DFT results

Calculations on CdHgZnTe₃ (space group Imm2, #44) (biaxial ε_∥ = -3%, (001) plane) with GLLB-SC yield a conduction-band effective mass of 0.05 m0.

Calculations on Cd₄Zn₂SeS₅ (space group P3m1, #156) with DFT (PBE) (remark: doubtful: it includes the strain energy of another functional's geometry) yield a ΔH_f of -0.6 eV per atom.

Calculations on ordered W₀.₅Mo₀.₅Te₂ (space group P6̄m2, #187) (at 4 GPa) with rev-vdW-DF2 yield a unit-cell parameter a of 3.474 angstrom, a lattice parameter c of 13.50 angstrom, a theoretical density of 9.298 g/cm3, an average nearest-neighbor distance ⟨d_NN⟩ of 2.714 angstrom and a ⟨d_NN⟩ (Te site, 3-fold coordination) of 2.714 angstrom.

With GFN1-xTB (tight binding), we obtain for RhCo₃Si₄ (space group R3, #146) (biaxial ε_∥ = +2.4%, (0001) plane) a V/N of 12 Å3/atom.

Calculations on chalcopyrite CuInSe₂ (space group I4̄2d, #122) ([110] axis strained uniaxially by +0.75%) with DFT (PBE) yield a unit-cell parameter a of 5.895 angstrom, a lattice parameter c of 11.76 angstrom, a theoretical density of 5.466 g/cm3, an average nearest-neighbor distance ⟨d_NN⟩ of 2.501 angstrom, a shortest bond length from Se to its first coordination sphere of 2.449 angstrom and a distance from Se to its farthest first-shell neighbor of 2.662 angstrom. Experimentally, unstrained CuInSe2 (I-42d) has a density of 5.75 g/cm³. Experimentally, unstrained CuInSe2 (chalcopyrite, I-42d) has a = 5.8, c = 11.5 Å.

With DFT (PBEsol), we obtain for a sheet of GeS (remark: doubtful) a conduction band minimum below the vacuum level of 4.1 eV.

With GLLB-SC, we obtain for VAsO₅ (space group P1̄, #2) (biaxial ε_∥ = +2%, (001) plane) (remark: doubtful) a conduction-band effective mass of 6.43 m0.

Calculations on Ba₂TiSnO₆ (space group P4/mmm, #123) (biaxial ε_∥ = +0.5%, (001) plane) with DFT (PBEsol) yield a calculated E_gap of 1.8 eV.